First-principles data

formula	space group	case	theory	density of states within about 0.2 eV of the Fermi level [states/eV per atom]	spin polarisation near the Fermi level [%]	largest spin moment on one atom [μB]
(100)-oriented NiFe surface	C2/m	12.2 Å thick	DFT (PBEsol)	0.999	-62.25	2.748